Computed values

the gas-phase dissociation Mo(CO)4(SMe2) → Mo(CO)3(SMe2) + CO by ωB97M-V//ωB97X-D3(BJ) (remark: not checked against measurements) => ΔE_diss(0 K) 1.54 eV
gas-phase dissociation GaMe(nPr) → GaMe + nPr by CCSD(T)//ωB97X-D3(BJ) (remark: not checked against measurements) => ΔE_diss(0 K) 1.22 eV
gas-phase bond fission of TiHCl2 yielding TiCl2 + H by B2GP-PLYP-D3(BJ)//ωB97X-D3(BJ) (remark: not checked against measurements) => ΔE_diss(0 K) 2.34 eV
gas-phase dissociation GaH(NMe2)2 → Ga(NMe2)2 + H by PBE0-D3(BJ)//ωB97X-D3(BJ) (remark: not checked against measurements) => ΔE_diss(0 K) 3.34 eV
the gas-phase dissociation Ni(CO)3(PF3) → Ni(CO)2(PF3) + CO by ωB97M-V//ωB97X-D3(BJ) (remark: not checked against measurements) => ΔE_diss(0 K) 1.11 eV
the gas-phase dissociation SiHEt → SiEt + H by B2GP-PLYP-D3(BJ)//ωB97X-D3(BJ) (remark: not checked against measurements) => ΔE_diss(0 K) 3.08 eV
reaction TiF2(OH)2(g) → TiF2(OH)(g) + OH(g) by CCSD(T)//ωB97X-D3(BJ) (remark: not checked against measurements) => ΔE_diss(0 K) 4.61 eV
gas-phase dissociation SnCl3(StBu) → SnCl2(StBu) + Cl by PBE0-D3(BJ)//ωB97X-D3(BJ) (remark: not checked against measurements) => ΔE_diss(0 K) 3.53 eV
gas-phase dissociation GeCl3(OSiMe3) → GeCl3 + OSiMe3 by ωB97M-V//ωB97X-D3(BJ) (remark: not checked against measurements) => ΔE_diss(0 K) 4.39 eV
the gas-phase dissociation AlMeCl2 → AlMeCl + Cl by r²SCAN-D4//ωB97X-D3(BJ) (remark: not checked against measurements) => ΔE_diss(0 K) 5.03 eV
gas-phase bond fission of TaOI yielding TaI + O by PBE0-D3(BJ)//ωB97X-D3(BJ) (remark: not checked against measurements; a ground state's spin is unsure) => ΔE_diss(0 K) 8.12 eV
gas-phase bond fission of GeH2Br2 yielding GeH2Br + Br by PBE0-D3(BJ)//ωB97X-D3(BJ) (remark: not checked against measurements) => ΔE_diss(0 K) 3.42 eV
gas-phase dissociation TeH(OEt) → TeH + OEt by CCSD(T)//ωB97X-D3(BJ) (remark: not checked against measurements; a structure keeps a stray imaginary mode) => ΔE_diss(0 K) 2.09 eV
gas-phase bond fission of AsH2(NH2) yielding AsH(NH2) + H by r²SCAN-D4//ωB97X-D3(BJ) (remark: not checked against measurements) => ΔE_diss(0 K) 2.78 eV
the gas-phase dissociation MoCl4(PMe3) → MoCl4 + PMe3 by ωB97M-V//ωB97X-D3(BJ) (remark: not checked against measurements) => ΔE_diss(0 K) 1.43 eV
gas-phase bond fission of TeH(NCO) yielding Te(NCO) + H by CCSD(T)//ωB97X-D3(BJ) (remark: not checked against measurements) => ΔE_diss(0 K) 2.59 eV
the gas-phase dissociation GaH2Me → GaH2 + CH3 by ωB97M-V//ωB97X-D3(BJ) (remark: not checked against measurements) => ΔE_diss(0 K) 3.22 eV
gas-phase dissociation Rh(dmae)2 → Rh(dmae) + dmae, dmae: 2-dimethylaminoethoxo by B2GP-PLYP-D3(BJ)//ωB97X-D3(BJ) (remark: not checked against measurements; a ground state's spin is unsure) => ΔE_diss(0 K) 5.12 eV
the gas-phase dissociation SiMe2 → SiMe + CH3 by ωB97M-V//ωB97X-D3(BJ) (remark: not checked against measurements) => ΔE_diss(0 K) 3.22 eV
gas-phase bond fission of WF(NH2) yielding W(NH2) + F by B2GP-PLYP-D3(BJ)//ωB97X-D3(BJ) (remark: not checked against measurements; a ground state's spin is unsure) => ΔE_diss(0 K) 6.13 eV
gas-phase dissociation GaH3(OMe2) → GaH2(OMe2) + H by r²SCAN-D4//ωB97X-D3(BJ) (remark: not checked against measurements) => ΔE_diss(0 K) 3.42 eV
gas-phase dissociation Mo(NMe2)4 → Mo(NMe2)3 + NMe2 by PBE0-D3(BJ)//ωB97X-D3(BJ) (remark: not checked against measurements) => ΔE_diss(0 K) 2.77 eV
gas-phase bond fission of SiBr2I2 yielding SiBrI2 + Br by CCSD(T)//ωB97X-D3(BJ) (remark: not checked against measurements) => ΔE_diss(0 K) 3.60 eV
gas-phase dissociation SiHMe(OEt) → SiH(OEt) + CH3 by r²SCAN-D4//ωB97X-D3(BJ) (remark: not checked against measurements) => ΔE_diss(0 K) 2.36 eV